{"formula": "bare Cu(111)", "case": "ordered monolayer of the carboxylic acid C13H23F3O2 (R-COOH → RCOO* + ½ H2, R = 12,12,12-trifluorododecyl), 4.55 molecules per nm², 1 per cell", "xc": "rev-vdW-DF2", "no. of gauche bonds in tails [per cell]": 0, "average number of bonds between adsorbate and surface, Nb [per molecule]": 2, "average distance from the adsorbate's O to the surface Cu atoms it is bonded to [Å]": 2.03}
{"formula": "cubic GaSb", "case": "Zn_Ga center, charge state -1", "xc": "GGA-PBEsol", "remark": "the host's gap nearly or wholly closes in this functional", "isotropic on-site force constant of Zn [eV/Å²]": 6.2}